First-principles data

When the Ru-decorated bcc Mo Σ11(332)[1-10] symmetric tilt GB (dopant on Mo site, 4.3 dopant atoms/nm²) is calculated with DFT-r2SCAN, the shortest Ru-Mo contact is 2.51 Å, the net atomic charge of the Ru solute from Bader analysis is -0.94 e and the increase in normal expansion over the pure, solute-free grain boundary is -0.08 Å.